Simulation summary

formula & symmetry & system & theory & magnetic moment per atom [μB per atom] & expt. \\
\hline
CaCu5-type LaCo5 & P6/mmm & -1% biaxial strain in the (0001) plane & PBEsol & 1.15 & unstrained LaCo5 (CaCu5 type, P6/mmm): saturation moment per atom = 1.18 μB (4.2 K) \\